Computed values

## In2Ga3AlSb6 (P3m1, #156)
r2SCAN results
cell length a: 4.424 angstrom
length of lattice vector c: 21.96 angstrom

## MnPtPd2Ni4 (P4mm, #99)
r2SCAN results
cell length a: 3.728 angstrom
length of lattice vector c: 7.358 angstrom

## LiFeP (P4/nmm, #129), Ni_Fe defect, substitution level 1/8
PBEsol results
cell length a: 3.665 angstrom
length of lattice vector c: 5.845 angstrom
average nearest-neighbor distance at the 4-coordinate dopant site: 2.243 angstrom
volume change per atom: -0.111 %

## VNbSe2S2 (P3m1, #156)
rev-vdW-DF2 results
cell length a: 3.340 angstrom
length of lattice vector c: 12.03 angstrom

## TaNbCN (P3m1, #156)
PBE results
cell length a: 3.005 angstrom
length of lattice vector c: 5.748 angstrom
ρ_calc: 11.08 g/cm3
mean nearest-neighbour distance: 2.245 angstrom
minimum interatomic distance: 2.239 angstrom

## Zn5S4Se (R3m), P substituting for S (site 2 of 4), 8.33% P
PBEsol results
cell length a: 3.816 angstrom
length of lattice vector c: 47.26 angstrom
average nearest-neighbor distance at the 4-coordinate dopant site: 2.294 angstrom
volume change per atom: 0.057 %

## TaNbN (P4/nmm, #129)
PBE results
cell length a: 3.149 angstrom
length of lattice vector c: 8.011 angstrom
ρ_calc: 12.03 g/cm3
mean nearest-neighbour distance: 2.228 angstrom
minimum interatomic distance: 2.225 angstrom

## Ga3P2As (I-4m2)
PBEsol results
cell length a: 3.896 angstrom
length of lattice vector c: 16.52 angstrom
ρ_calc: 4.584 g/cm3
mean nearest-neighbour distance: 2.375 angstrom
minimum interatomic distance: 2.365 angstrom

## BaSi6N8 (Imm2, #44), C_N defect (site 3 of 3), substitution level 1/16
PBE results
cell length a: 7.985 angstrom
cell parameter along the b axis: 9.537 angstrom
length of lattice vector c: 4.901 angstrom
average nearest-neighbor distance at the 2-coordinate dopant site: 1.777 angstrom
volume change per atom: 0.907 %

## InGaPAs (R3m, #160), S_P defect, substitution level 1/7
PBE results
cell length a: 4.155 angstrom
length of lattice vector c: 20.39 angstrom
average nearest-neighbor distance at the 4-coordinate dopant site: 2.606 angstrom
volume change per atom: 1.247 %

## Ge5Si (I-4m2, #119), Al_Si defect, substitution level 1/5
PBE results
cell length a: 4.061 angstrom
length of lattice vector c: 17.07 angstrom
average nearest-neighbor distance at the 4-coordinate dopant site: 2.497 angstrom
volume change per atom: 0.786 %

## ordered Cd0.4Zn0.6S (R3m, #160), Sb_S defect (site 1 of 5), x_Sb = 20%
PBE results
cell length a: 3.964 angstrom
length of lattice vector c: 52.24 angstrom
average nearest-neighbor distance at the 4-coordinate dopant site: 2.792 angstrom
volume change per atom: 5.537 %

## Ni7Ag (Fm-3m, #225), Co_Ni defect (next to 2 Ag and 10 Ni), x_Co = 3.57%
PBEsol results
cell length a: 7.096 angstrom
average nearest-neighbor distance at the 12-coordinate dopant site: 2.502 angstrom
volume change per atom: 0.010 %

## cuprostibite (Cu2Sb), Pb_Sb defect, x_Pb = 12.5%
r2SCAN results
cell length a: 4.007 angstrom
length of lattice vector c: 6.078 angstrom
average nearest-neighbor distance at the 9-coordinate dopant site: 2.828 angstrom
volume change per atom: 0.679 %

## GaAlPSb (R3m, #160), Zn_Al defect, substitution level 1/7
PBE results
cell length a: 4.096 angstrom
length of lattice vector c: 20.58 angstrom
average nearest-neighbor distance at the 4-coordinate dopant site: 2.524 angstrom
volume change per atom: -0.707 %

## Fe5Ni3 (C222, #21), Zn_Fe defect (site 3 of 4), 20% Zn doping, in-plane biaxial strain of +2%, (001) orientation (pseudocubic {110})
PBEsol results
cell length a: 5.027 angstrom
cell parameter along the b axis: 7.319 angstrom
length of lattice vector c: 4.956 angstrom
average nearest-neighbor distance at the 12-coordinate dopant site: 2.527 angstrom
volume change per atom: 1.669 %

## VMnB (Fmmm, #69)
PBEsol results
cell length a: 4.289 angstrom
cell parameter along the b axis: 7.113 angstrom
length of lattice vector c: 7.343 angstrom
ρ_calc: 6.920 g/cm3
mean nearest-neighbour distance: 2.172 angstrom
avg. distance from V to its 15 NNs: 2.523 angstrom

## Nb2CN (Imm2, #44), O_N defect, substitution level 1/8
r2SCAN results
cell length a: 3.004 angstrom
cell parameter along the b axis: 5.732 angstrom
length of lattice vector c: 5.198 angstrom
average nearest-neighbor distance at the 6-coordinate dopant site: 2.278 angstrom
volume change per atom: 0.058 %

## W2Mo2Ge3Si5 (Amm2, #38)
r2SCAN results
cell length a: 9.195 angstrom
cell parameter along the b axis: 4.605 angstrom
length of lattice vector c: 7.953 angstrom

## LuPtSn (P-62m, #189)
r2SCAN results
cell length a: 7.406 angstrom
length of lattice vector c: 3.952 angstrom
ρ_calc: 12.97 g/cm3
mean nearest-neighbour distance: 2.843 angstrom
avg. distance from Sn to its 4 NNs: 2.770 angstrom
measured: a = 7.382, c = 3.902 Å (Fe2P type)

## PtAg3Cu4 (Cm, #8)
PBEsol results
cell length a: 4.729 angstrom
cell parameter along the b axis: 2.719 angstrom
length of lattice vector c: 17.42 angstrom
ρ_calc: 11.51 g/cm3
mean nearest-neighbour distance: 2.588 angstrom
avg. distance from Pt to its 12 NNs: 2.735 angstrom

## HfNb2CN2 (P-3m1, #164)
PBEsol results
cell length a: 3.150 angstrom
length of lattice vector c: 7.674 angstrom

## InAlAsBi (P3m1), Ga substituting for Al, 1 in 9
PBE results
cell length a: 4.455 angstrom
length of lattice vector c: 7.308 angstrom
average nearest-neighbor distance at the 4-coordinate dopant site: 2.694 angstrom
volume change per atom: 0.045 %

## SiO2 (P6322, #182)
PBEsol results
cell length a: 5.064 angstrom
length of lattice vector c: 8.602 angstrom
measured: a = 5.05, c = 8.25 Å (tridymite, hexagonal P6322, high-temperature form, exists 350-465 C)

## rock salt InN
PBEsol results
cell length a: 4.648 angstrom
ρ_calc: 8.522 g/cm3
mean nearest-neighbour distance: 2.324 angstrom
minimum interatomic distance: 2.324 angstrom
measured: InN (wurtzite, P63mc): density = 6.88 g/cm³ (300 K)

## perovskite SrSnO3 (Pnma, #62)
PBE results
cell length a: 5.800 angstrom
cell parameter along the b axis: 8.172 angstrom
length of lattice vector c: 5.774 angstrom
ρ_calc: 6.174 g/cm3
mean nearest-neighbour distance: 2.175 angstrom
minimum interatomic distance: 2.087 angstrom
measured: a = 4.033 Å (perovskite, on the paper's own axes), density = 6.434 g/cm³ (perovskite, from unit-cell volume)

## Ba2ZrTiO6 (P4mm), N substituting for O (next to 1 Ti), 1 in 24
PBEsol results
cell length a: 5.749 angstrom
length of lattice vector c: 4.167 angstrom
avg. dopant–NN distance: 1.902 angstrom
volume change per atom: 0.174 %

## Ge6Si (P-1, #2)
PBE results
cell length a: 4.044 angstrom
cell parameter along the b axis: 9.014 angstrom
length of lattice vector c: 9.886 angstrom

## Ag3In (C2/m, #12)
PBE results
cell length a: 12.63 angstrom
cell parameter along the b axis: 3.143 angstrom
length of lattice vector c: 10.04 angstrom
ρ_calc: 9.367 g/cm3
mean nearest-neighbour distance: 2.911 angstrom
∠(a, c) of the conventional cell: 128.7 degrees

## ordered WS1.5Se0.5 (Pmm2, #25)
PBE+D3(BJ) results
cell length a: 3.185 angstrom
cell parameter along the b axis: 12.33 angstrom
length of lattice vector c: 5.512 angstrom

## Ti2WMoS8 (P3m1)
PBE+D3(BJ) results
cell length a: 3.217 angstrom
length of lattice vector c: 23.80 angstrom

## Pd, Pt_Pd defect, substitution level 1/27
PBE results
cell length a: 3.945 angstrom
average nearest-neighbor distance at the 12-coordinate dopant site: 2.789 angstrom
volume change per atom: 0.052 %